First-principles data

According to DFT-r2SCAN, a dilute Te impurity in ordered TiGe0.25Si0.75 (P21/m) (remark: it replaces Si) has a ΔH_sol at saturation of 2.43 eV and a volume change of 11.4 Å³ per solute atom.
At the DFT-r2SCAN level, a dilute Ta impurity in ordered TiGe0.25Si1.75 (I212121) (remark: it replaces Ti) shows a ΔH_sol at saturation of -0.12 eV and a volume change of 0.9 Å³ per solute atom.
According to DFT-r2SCAN, a dilute Si impurity in Co4Pt5 (I4/mmm) (remark: it replaces Pt) has a ΔH_sol at saturation of 0.77 eV and a volume change of -3.6 Å³ per solute atom.
According to DFT-r2SCAN, a dilute Sn impurity in ThRhGa (P-62m) (remark: it replaces Ga) has a ΔH_sol at saturation of 0.12 eV and a volume change of 6.8 Å³ per solute atom.
At the DFT-r2SCAN level, a dilute Si impurity in Ru9Zn7Sb8 (Fm-3m) (remark: it replaces Zn) shows a ΔH_sol at saturation of -0.19 eV and a volume change of -1.6 Å³ per solute atom.
At the DFT-r2SCAN level, a dilute Y solute in Nb4Ni2N (Fd-3m) (remark: it replaces Nb) shows a ΔH_sol at saturation of 1.19 eV and a volume change of 7.3 Å³ per solute atom.
At the DFT-r2SCAN level, a dilute Fe impurity in Sr2RhO4 (distrontium rhodate) (I4/mmm) (remark: it replaces Rh) shows a ΔH_sol at saturation of -0.07 eV, a volume change of -1.7 Å³ per solute atom and an impurity magnetic moment of 3.6 μ_B.
At the DFT-r2SCAN level, a dilute Si solute in Ru4Al3B2 (P4/mmm) (remark: it replaces Al) shows a ΔH_sol at saturation of -0.16 eV and a volume change of -3.0 Å³ per solute atom.
According to DFT-r2SCAN, a dilute B-for-Si substitution (B_Si) in hexagonal vanadium disilicide has a ΔH_sol at saturation of 1.79 eV and a volume change of -6.0 Å³ per solute atom.
According to DFT-r2SCAN, a dilute Co impurity in epsilon-ditungsten carbide (remark: it replaces W) has a ΔH_sol at saturation of 0.78 eV, a volume change of -3.0 Å³ per solute atom and an impurity magnetic moment of 1.4 μ_B.
According to DFT-r2SCAN, a dilute B-for-Ge substitution (B_Ge) in hexagonal Mn3Ge has a ΔH_sol at saturation of 2.02 eV, a volume change of -11.4 Å³ per solute atom and an impurity magnetic moment of -0.2 μ_B.
According to DFT-r2SCAN, a dilute Nb impurity in CaV3Sb4 (Fmmm) (remark: it replaces V) has a ΔH_sol at saturation of 0.10 eV, a volume change of 2.8 Å³ per solute atom and an impurity magnetic moment of 0.3 μ_B.
According to DFT-r2SCAN, a dilute Ga solute in ZrCuSiP (P4/nmm) (remark: it replaces Si) has a ΔH_sol at saturation of 0.45 eV and a volume change of 1.7 Å³ per solute atom.
According to DFT-r2SCAN, a dilute Ca impurity in Mn3Sn2 (Pnma) (remark: it replaces Mn) has a ΔH_sol at saturation of 1.90 eV and a volume change of 25.0 Å³ per solute atom.
At the DFT-r2SCAN level, a dilute Fe solute in Ti2GeSi3 (C2221) (remark: it replaces Ti) shows a ΔH_sol at saturation of 1.32 eV, a volume change of -5.4 Å³ per solute atom and an impurity magnetic moment of 2.4 μ_B.
According to DFT-r2SCAN, a dilute Pd impurity in NaCl-type yttrium arsenide (remark: it replaces As) has a ΔH_sol at saturation of 0.67 eV and a volume change of -1.0 Å³ per solute atom.